Simulation summary

C3Lu4 [I-43d, cubic] | r2SCAN+SOC | hole effective mass (harmonic mean over directions) 0.196 m₀
ScInGaAl2N5 [C2221] | MS0 (remark: doubtful) | hole effective mass (harmonic mean over directions) 2.171 m₀
CaCl2Cs2I2 [I4/mmm, tetragonal] | PBEsol+D3(BJ) | hole effective mass (harmonic mean over directions) 1.019 m₀ | isotropic shear modulus μ (Hill approximation) 6.67 GPa | polycrystalline Young's modulus (Hill) 18.13 GPa | elastic constant C11 49.03 GPa | elastic constant C12 14.57 GPa
AlAs2S8Sc [P-4, tetragonal] | r2SCAN (remark: doubtful) | hole effective mass (harmonic mean over directions) 2.275 m₀
BaF6V [R-3m, rhombohedral] | r2SCAN+rVV10 (remark: doubtful) | hole effective mass (harmonic mean over directions) 8.518 m₀
HfSSe [C2/c] | LDA | hole effective mass (harmonic mean over directions) 0.280 m₀
LiLuS2 [I41/amd, tetragonal] | r2SCAN | hole effective mass (harmonic mean over directions) 0.566 m₀ | isotropic shear modulus μ (Hill approximation) 45.11 GPa | polycrystalline Young's modulus (Hill) 109.5 GPa | elastic constant C11 172.1 GPa | elastic constant C12 34.03 GPa | elastic constant C13 28.06 GPa
CaOCl [C2/m], sheet, 3 layers | vdW-DF-C09 | hole effective mass (harmonic mean over directions) 1.721 m₀
2H-WS2 [P63/mmc], sheet, 1 layer | r2SCAN+D3(BJ) (remark: doubtful) | hole effective mass (harmonic mean over directions) 0.395 m₀
CaHNSr [Imma, orthorhombic] | vdW-DF3-opt2 (remark: doubtful) | hole effective mass (harmonic mean over directions) 3.034 m₀
Ag2S2Sr [P-3m1, trigonal] | r2SCAN | hole effective mass (harmonic mean over directions) 0.446 m₀
ordered Na0.75Li0.25N3 [C2/m, monoclinic] | HSE06 | hole effective mass (harmonic mean over directions) 2.048 m₀
I6KRbSn [Pc, monoclinic] | r2SCAN (remark: doubtful) | hole effective mass (harmonic mean over directions) 3.294 m₀
NaAgCd2In2S6 [Pm] | r2SCAN | hole effective mass (harmonic mean over directions) 0.587 m₀
AlGaNSb [Cc, monoclinic] | LDA (remark: doubtful) | hole effective mass (harmonic mean over directions) 1.507 m₀
Ba2Cu2Sc2Se5Te [Amm2, orthorhombic] | PBEsol | hole effective mass (harmonic mean over directions) 0.351 m₀ | BaScCuTe3–BaScCuSe3 mixing energy (Cmcm endmembers as reference) 20.89 meV/atom